DFT results

Formula; Symmetry; System; Theory; N(E) within ~0.4 eV of EF [states/eV per atom]
ordered TiGaSn₀.₅Ge₀.₅; P4mm; substitutional Cd impurity at the Sn site (Cd_Sn), 1 in 4; AM05; 0.635